When a Ga atom (bonded to 4 O; to 5 O without the defect; 2.29 Å from the defect) at an O vacancy (charge +2; the missing O was bonded to 2 In and 2 Ga; nearest metals In at 2.2 Å, Ga at 2.3 Å, Ga at 2.4 Å, In at 2.7 Å and Ga at 3.3 Å) in amorphous-phase InGaZnO4 is calculated with LAK on r²SCAN geometries (remark: such values missed their lab check; a learned potential made the glass), the quadrupole coupling C_Q of ⁷¹Ga is 11.2 MHz.
When an O vacancy near the interface of Al2O3 on Ge(001) (0.4 Å into the amorphous Al2O3 from interface 1, the upper (001) face of Ge against Al2O3, at a site bonded to 1 Al + 2 Ge) is calculated with HSE (remark: one site in one model; the carrier is trapped on other atoms nearby; its rebonding leaves an atom further out short of a bond; this method missed its lab check), the isotropic Ge-73 hyperfine coupling of the atom with the most spin (charge state -1) is -138.9 MHz.
When the band of the symmetric O-C stretch of CH bonded to two O (one mode per cell) at the reacting site after the step O-Ru(C5H5)* + HCOOH → O-Ru(O2CH)* + CpH (earlier: RuCp2 binds at O-H and loses Cp as CpH) on (101)-oriented alpha-cristobalite SiO2 with 4.9 Q3 Si-OH surface sites per nm² (1.6 nm² cell) is calculated with GGA-PBEsol (remark: the product may have lower forms), the mean length of the stretching bonds is 1.278 Å.
When migration of the Pd interstitial in zircon-type hafnium orthosilicate (path: the lowest for long-range travel along one line, charge 0) is calculated with HSE (remark: not checked against measurements), the lowest principal value of the saddle's elastic dipole less the ground state's orientation average (positive if it expands the crystal) is -3.2 eV, the middle principal value of the saddle's elastic dipole less the ground state's orientation average (positive if it expands the crystal) is -1.1 eV and the highest principal value of the saddle's elastic dipole less the ground state's orientation average (positive if it expands the crystal) is 2.2 eV.
We ran r²SCAN on HSE06 geometries on Ir on Ti's site in rutile TiO2 (P42/mnm) (charge +1, spin 1, about D2h symmetry, nucleus: O with 3 Ti at 1.88 to 1.99 Å, 5.39 Å from the atom with the most spin, mean of 4 alike) and found that its net spin on the atom (in its Voronoi cell) is 0.005 electrons.
When R3m-structured InGaZnO4 with 7.7×10²⁰ S atoms per cubic centimeter in place of 1.56% of its O atoms (crystal with Ga and Zn in separate layers, periodic array of neutral dopants, site beside 1 Ga and 3 Zn, at the undoped r2SCAN lattice, site symmetry 3m, no spin-orbit coupling) is calculated with r²SCAN (remark: not checked against measurements; another form is close in energy, and other methods may prefer it), the band velocity relative to the undoped band's (corrected for the array's band folding, conduction band, at the level that one electron per dopant would reach) is 1.01, the spectral weight kept by the unfolded band (conduction band, at the level that one electron per dopant would reach) is 98 %, the share of the band on S (conduction band, at the level that one electron per dopant would reach) is 1.1 % and the share of the band on the replaced atom before doping (conduction band, at the level that one electron per dopant would reach) is 0.7 %.
When the complex formed by S replacing O and Zr replacing Hf (S_O–Zr_Hf) in monoclinic hafnium dioxide (charge +1, spin 1/2, on the O site with 3 Hf at a mean 2.08 Å, about C1 symmetry, nucleus: Hf with 6 O at 2.06 to 2.18 Å and 1 S at 2.44 Å, 2.44 Å from the atom with the most spin) is calculated with HSE (remark: this charge is never the stable one), the net spin on the atom (in its Voronoi cell) is -0.002 electrons, the net p spin on the atom (in its PAW sphere) is -0.001 electrons and the net d spin on the atom (in its PAW sphere) is -0.003 electrons.
When SiH3N(CH3)2* → SiH2N(CH3)2* + H* on Co/Si-terminated CoSi(100) with 3.4 preadsorbed CO per nm² (1.17 nm² cell) is calculated with r²SCAN+rVV10//rev-vdW-DF2 (remark: the same calculation in rev-vdW-DF2 missed its lab check on clean surfaces' barriers; the slab's lower magnetic state isn't used), the energy of the transition state relative to the gas-phase reactant is -2.42 eV.
We ran r²SCAN on HSE06 geometries on the complex formed by La replacing Al and an O vacancy defect (La_Al–Vac_O) in α-aluminium oxide (charge +1, spin 1/2, about C1 symmetry, nucleus: O with 4 Al at 1.85 to 1.98 Å, 1.95 Å from the atom with the most spin) and found that its quadrupole coupling eQVzz/h of ¹⁷O is 2.52 MHz and its net spin on the atom (in its Voronoi cell) is 0.053 electrons.
When PtSi (platinum monosilicide) (Pnma) (MnP-type structure, axes b < a < c, in tension along [100], other stresses relaxed) is calculated with GGA-PBEsol (remark: not checked against measurements; in r2SCAN the structure is unstable, or nearly so, even before it's strained; earlier instabilities weren't tested), the engineering tensile strain at the peak stress is 17.5 %.
When Re replacing Ti (Re_Ti) in antiferrodistortive strontium titanium oxide (charge +1, spin 1, about C1 symmetry, nucleus: O with 2 Ti at 1.88 to 2.03 Å and 2 Sr at 2.74 Å, 4.37 Å from the atom with the most spin, mean of 2 alike) is calculated with r²SCAN on HSE06 geometries (remark: some of the distortion may be the host's own; in a test radical the isotropic part was over 25% off the all-electron value), the isotropic ¹⁷O hyperfine coupling a is -0.78 MHz and the axial ¹⁷O hyperfine coupling b (A∥ = a + 2b) is -0.64 MHz.
When the gas-phase protolysis BBr3 + (CH3)2NNH2 → BBr2NHN(CH3)2 + HBr is calculated with r²SCAN-D4//ωB97X-D3(BJ) (remark: the same calculation in ωB97M-V missed its lab check on activation energies), the activation enthalpy at 298 K (from separated reactants, singlet path) is -20.4 kJ/mol.